{"formula": "ZrSi2O6", "sg": "C2/c, #15", "case": "native O interstitial, at the chemical potential limit most favorable to the defect", "xc": "r2SCAN with HSE06 band edges", "formation energy with Fermi level in mid gap [eV]": 2.71}
{"formula": "CaGaO(BO3)", "sg": "Ccc2, #37", "case": "Be replacing B, at the chemical potential limit most favorable to the defect", "xc": "r2SCAN with HSE06 band edges", "formation energy with Fermi level in mid gap [eV]": 1.42}